Simulation summary

In2GaAlTe4 (space group #121), neutral Ga self-interstitial, supercell of 32 atoms by hybrid DFT (HSE06) → calculated widest gap near the Fermi level 0.223 eV, calculated gap between filled and empty levels 0.000 eV
Ni2InSn (space group #25), neutral Ni-on-Sn antisite (site 2 of 3), supercell of 24 atoms by DFT-PBEsol → density of states within about 0.4 eV of the Fermi level 0.699 states/eV per atom, spin polarisation near the Fermi level -18.43 %, net spin moment of the cell 1.296 μB, largest spin moment on one atom 0.756 μB
Zr3W3Al2C4 (space group #164), neutral Al-on-C antisite (site 1 of 2), supercell of 48 atoms by hybrid DFT (HSE06) → density of states within about 0.4 eV of the Fermi level 0.294 states/eV per atom
(100)-oriented La2Ni2In surface (space group #127), 7.5-Å-thick slab by DFT (r2SCAN) → surface energy 1.11 J/m2
Sc3As2S, slab cut parallel to the (010) plane, ~8 Å thick, outermost Sc replaced by Ga by hybrid DFT (HSE06) → density of states within about 0.2 eV of the Fermi level 0.197 states/eV per atom
Zn2HfGeO6 (space group #146) by HSEsol → electron effective mass 0.34 m_e
In3AlAs4 (space group #160), neutral As self-interstitial, 48-atom simulation cell, with respect to the elemental phases by DFT (r2SCAN) → formation energy 2.35 eV
(10-11)-oriented Ag7In6 surface (space group #166), 9.6-Å-thick slab by r2SCAN+D4 → surface energy 0.75 J/m2
Ta3NbMoS10 (space group #8), substitutional P impurity at the S site (site 7 of 10), 1-in-30 replacement by r2SCAN+D3(BJ) (remark: doubtful: the average over energy may be far from the value at the Fermi level itself, and can even change the other way) → density of states within about 0.4 eV of the Fermi level 0.519 states/eV per atom
Zr5CoPb3 (space group #193), substitutional Cu impurity at the Co site, 1-in-4 replacement by DFT (r2SCAN) → lattice constant a 8.763 Å, lattice constant c 5.915 Å, mean distance from the doped site to its 6 nearest neighbours 2.686 Å, change in volume per atom 0.378 %
Cd2OS (space group #62) by DFT (r2SCAN) → lattice constant a 5.917 Å, lattice constant b 3.707 Å, lattice constant c 13.81 Å
InGaAl3As5 (space group #8), neutral As monovacancy (site 2 of 5), supercell of 30 atoms by DFT-PBEsol (remark: doubtful) → net spin moment of the cell 0.333 μB, largest spin moment on one atom 0.036 μB
AcPtI, sheet by DFT-PBEsol → ionization potential 4.76 eV
(11-20)-oriented Co2Ag2Cu surface (space group #160), 6.6-Å-thick slab by DFT (r2SCAN) → surface energy 1.24 J/m2
La3TiAl2O9 (space group #65), neutral Al monovacancy, supercell of 30 atoms by DFT (r2SCAN) → density of states within about 0.4 eV of the Fermi level 0.074 states/eV per atom, spin polarisation near the Fermi level -28.21 %, net spin moment of the cell 1 μB, largest spin moment on one atom 0.578 μB
Ag2CuSbSe4 (space group #121) by DFT-PBEsol → elastic constant C33 75.44 GPa, elastic constant C44 21.05 GPa, Poisson's ratio (Hill average) 0.392, longitudinal speed of sound in a polycrystal 3.619 km/s, transverse speed of sound in a polycrystal 1.525 km/s, elastic Debye temperature 175.6 K